## ZrW6B7 (C2/c), far pair
r2SCAN results
d_min(Zr–Zr): 4.398 Å

## Ba7ZrCa4Au4 (Fmm2), closely spaced dopants
r2SCAN results
d_min(Zr–Zr): 3.485 Å

## ZrSc7Pt4Zn2 (Cm), middle dopant–dopant configuration
r2SCAN results
d_min(Zr–Zr): 4.402 Å

## Y9ZrIn6 (P-1), closely spaced dopants
r2SCAN results
d_min(Zr–Zr): 2.571 Å